Simulation summary

| Formula | Case | Method | Remark | Reacting H-N distance at the transition state [Å] | Reacting Hf-O distance at the transition state [Å] | Reacting O-H distance at the transition state [Å] | Reacting Hf-N distance at the transition state [Å] |
|---|---|---|---|---|---|---|---|
| amorphous HfO2 with 6.7 OH per 100 Å² of surface | reaction O-H* + Hf(NMe2)4 → O-Hf(NMe2)3* + HNMe2 (Hf(NMe2)4 = tetrakis(dimethylamido)hafnium) at a full inhibitor layer of butyltrihydroxysilane (bound by Si(nBu)(OH)3 + OH* → SiC4H11O3* + H2O; 4.2 per nm²), less one molecule per cell,, 1.19 nm² cell | r2SCAN+rVV10 | one patch of a glass that a learned potential made; the inhibitors move aside, over an unknown barrier; the reference layer relaxed to a lower form | 1.31 | 2.50 | 1.21 | 2.20 |